Simulation summary

[DFT-PBEsol] Ru4GeSi3 in Pm, on the lattice of Pt4GeSi3: mean distance to the nearest neighbour = 2.475 Å, mean distance from the Ru site to its 10 nearest neighbours = 2.690 Å